When Ru2NiAl in Fm-3m, no. 225 (-0.5% equibiaxial strain in (001)) is calculated with PBEsol, the density of states within about 0.2 eV of the Fermi level is 1.130 states/eV per atom, the mean Fermi velocity is 2.778 10⁵ m/s, the energy relative to the unstrained cell is 0.446 meV/atom and the mean in-plane stress, positive in tension is -1.069 GPa.
We ran LDA on Ba2Rh2Zn in C2/c, no. 15 and found that its density of states within about 0.2 eV of the Fermi level is 0.441 states/eV per atom.
We ran revTPSS on ordered Zr0.5Ti0.5Ir3 in Fm-3m, no. 225 (-0.8% [001] uniaxial strain) and found that its density of states within about 0.2 eV of the Fermi level is 0.725 states/eV per atom.
We ran r2SCAN on MnPd4Cu3Ni in Fmm2 (at 4 GPa) and found that its density of states within about 0.2 eV of the Fermi level is 0.450 states/eV per atom, its spin polarisation near the Fermi level is -35.42 % and its largest spin moment on one atom is 3.977 μB.
We ran LDA on HfAlGe in Cmcm and found that its density of states within about 0.2 eV of the Fermi level is 0.429 states/eV per atom.
We ran optB88-vdW on V4TaIr5 in P4/mmm, no. 123 and found that its density of states within about 0.2 eV of the Fermi level is 1.068 states/eV per atom.
We ran HSE06 on LiNiC2O6 in R-3, no. 148 and found that its density of states within about 0.2 eV of the Fermi level is 0.104 states/eV per atom, its spin polarisation near the Fermi level is 100 % and its largest spin moment on one atom is 1.560 μB.
We ran vdW-DF-cx on NbTi2SSe5 in P3m1, no. 156 (+3% equibiaxial strain in (0001), other strain components zero) (remark: doubtful) and found that its density of states within about 0.2 eV of the Fermi level is 0.505 states/eV per atom.